Computed values

We ran RPBE on rescaled rev-vdW-DF2 geometries on Cl in place of one N atom 2.1 Å below the TiN(100) surface (remark: the same calculation in rev-vdW-DF2 missed its lab check on pure metals) and found that its substitution energy (Cl taken from gaseous HCl minus ½ H2, N returned to gaseous NH3 minus 3/2 H2) is 5.02 eV and its E_segr from a like site at 4.3 Å depth to this site (negative if exothermic) is 0.61 eV.
When the reaction O-H* + Mo(NtBu)2(NMe2)2 → O-Mo(NtBu)2(NMe2)* + HNMe2 (Mo(NtBu)2(NMe2)2 = bis(tert-butylimido)bis(dimethylamido)molybdenum) on methylated amorphous SiO2 with 2.8 Si-CH3/nm² and 1.4 OH/nm² (model of SiOCH) (at a gas pressure of 10 Pa, in a 1.45 nm² simulation cell) is calculated with transition-state theory on ωB97M-V//r2SCAN+rVV10 (remark: r2SCAN+rVV10 missed its lab check on sticking probabilities; one patch of a glass that a learned potential made; the slab may have a lower form), the Arrhenius activation energy at 250 °C, relative to the adsorbed state is 0.21 eV, the log10 of the forward rate constant from the adsorbed state (s⁻¹) at 250 °C is 10.4, the log10 of the backward rate constant (s⁻¹) at 250 °C is 5.0 and the log10 of the fraction of impinging molecules that react at 250 °C is -0.3.
When the gas-phase reaction Hacac → CH3CCC(CH3)O + H2O (Hacac: acetylacetone (enol)) is calculated with PBE0-D3(BJ) (remark: not checked against measurements), the ΔHr(T = 298 K) is 204.8 kJ mol⁻¹ and the entropy change of the reaction at 298 K and 1 bar is 177 J/(mol K).
We ran RPBE-D3//r2SCAN+rVV10 on SiH4 adsorption on the bare tetragonal-phase SrTiO3(001) slab, SrO termination (molecularly adsorbed at 0.83 per nm²) (remark: not checked against measurements; the real surface's reconstruction is left out) and found that its E_ads (negative for stable adsorption) is -1.17 eV.
We ran r2SCAN+rVV10 on the 180° domain wall on (31-40) in wurtzite InN (an IDB* with a kink every 3½ cells, whose step moves those kinks, at -4% biaxial strain across the polar axis) (remark: not checked against measurements; one structure has almost no gap) and found that its domain wall formation energy (DWE) is 312.7 mJ/m² and its Peierls barrier of the domain wall per unit area is 159.0 mJ/m².
We ran PBE0-D3(BJ)/SMD//B3LYP-D4 on the solution-phase reaction H3PO4 + As(OH)2(OAs(OH)2) = P(O)(OH)2(OAs(OH)2) + As(OH)3 (forward direction, solvent: water) (non-ionized species at 1 mol·L⁻¹ in pure water, solvent not modeled explicitly) (remark: checked against only a few measurements) and found that its Gibbs free energy of reaction at 25 °C is -14.0 kJ mol⁻¹.
We ran r2SCAN+rVV10 on monoclinic (P21/c) ZrO2 with Sc on 18.8% of the cation sites and compensating vacancies on 4.69% of the O sites (stress-free, one quasi-random Zr26Sc6O61 cell) and found that its effective coordination number around Sc is 6.0, its mean interatomic distance from Sc to its bonded neighbors is 2.121 angstrom, its effective coordination number around Zr is 6.5, its mean interatomic distance from Zr to its bonded neighbors is 2.132 angstrom, its effective coordination number around O is 3.4 and its mean interatomic distance from O to its bonded neighbors is 2.131 angstrom.
When the point defect Re_Si in β-Si3N4 (spin magnetic moments of 2 and 1 μB in charge states -5 and -6, respectively) is calculated with HISS (remark: an unsure charge correction; such values missed their lab check), the reorganization energy in charge state -5, from the optimized geometry of charge state -6 is 0.76 eV, the Huang–Rhys factor in charge state -5, starting from the geometry of charge state -6 is 13, the effective mode energy in charge state -5, one-dimensional -5/-6 configuration coordinate is 47 meV, the reorganization energy in charge state -6, from the optimized geometry of charge state -5 is 0.83 eV, the Huang–Rhys factor in charge state -6, starting from the geometry of charge state -5 is 14 and the effective mode energy in charge state -6, one-dimensional -5/-6 configuration coordinate is 49 meV.
We ran r2SCAN+rVV10 on a polar orthorhombic Hf0.5Zr0.5O2(111) thin film (space group Pca2_1) with palladium (111) top and bottom electrodes shorted together (6 cation layers thick, ordered alloy, fcc Pd strained to match the film, abrupt interfaces, single domain, polarization relative to cubic fluorite) (remark: not checked against measurements) and found that its minor principal strain imposed on the electrode to fit the film (positive in tension) is -2.2 % and its major principal strain imposed on the electrode to fit the film (positive in tension) is 0.4 %.
We ran r²SCAN on an O atom (bonded to 3 In; 3.78 Å from the defect) at interstitial H (charge -1; as a hydroxyl; nearest metals Ga at 2.4 Å, In at 2.4 Å, Ga at 2.4 Å, In at 2.7 Å and Ga at 2.7 Å) in amorphous In-Ga oxide (In:Ga = 2:1) (remark: not checked against measurements; a learned potential made the glass; the structure isn't a minimum in HSE06; metals trap two of the electrons, and in HSE06 such forms are almost never as stable as charge +1; without the cell's charged background, about 0.2 eV higher per unit of positive charge; with the core hole its sign may differ) and found that its initial-state O 1s core-level binding energy shift relative to the O average in the defect-free film is 0.10 eV and its initial-state contribution to the O 1s binding energy shift, referenced to the same atom with no defect present is -0.02 eV.
When the aqueous conversion of [Cu(C2H3O2)(OH)(H2O)3] (square pyramidal, doublet, ligand bound by 1 carboxyl O) to [Cu(C2H3O2)(OH)(H2O)2] (square pyramidal, doublet, ligand bound by 2 carboxyl O) (balanced by liquid water; ligand, in any protonation state: acetate) is calculated with ωB97M-V/SMD//B3LYP-D4 with no outer waters (remark: not checked against measurements), the standard Gibbs free energy change at 25 °C is 0.8 kJ mol⁻¹.
We ran RPBE//rev-vdW-DF2 on Ni(PF3)4 adsorbed on Al/Ni-terminated NiAl(110) precovered with 4.9 Al(CH3) per nm² (1.64 nm² cell) (remark: the same calculation in rev-vdW-DF2 missed its lab check on clean surfaces) and found that its adsorption energy (negative values indicate binding) is 0.56 eV and its adsorption energy relative to that on the clean surface (positive = destabilized) is 0.38 eV.